HISS predicts that monoclinic Pb2ZrTiO6 (lead zirconium titanium oxide) (Cm) (-4.5% equibiaxial strain in (010)) has a calculated direct band gap of 3.668 eV, an E(ε) − E(0) of 48.51 meV/atom and a mean in-plane stress σ∥ (positive = tensile) of -13.56 GPa.